First-principles data

crystal	system	theory	remark	mean rate of pure mass-difference scattering of phonons by defects at 2 THz [ns⁻¹]	mean rate of pure mass-difference scattering of phonons by defects at 3 THz [ns⁻¹]	mean rate of pure mass-difference scattering of phonons by defects at 4 THz [ns⁻¹]	mean rate of pure mass-difference scattering of phonons by defects at 6 THz [ns⁻¹]	mean rate of pure mass-difference scattering of phonons by defects at 8 THz [ns⁻¹]	mean rate of pure mass-difference scattering of phonons by defects at 12 THz [ns⁻¹]
4H-SiC	substitutional N on the C site (N_C), 4H, hex. C site, net charge +1, 1E+20 defects/cc, excl. free-carrier scattering	HSE06 (partly with r²SCAN force constants) + T-matrix and Boltzmann transport	the same calculation in r2SCAN missed its lab check on dopants that give free carriers	0.00035	0.0018	0.0058	0.032	0.17	0.21